Simulation summary

With SOGGA, we obtain for La4YGa5 in P4/mmm a density of states N(E) averaged over approximately E_F ± 0.2 eV of 0.583 states/eV per atom.

Calculations on substitutional phosphorus on the oxygen site (site 5 of 5) in H2CuSeO5 in P-1, triclinic (1 in 20) with HSE06 hybrid DFT (remark: doubtful) yield a theoretical maximum gap around the Fermi energy of 1.303 eV.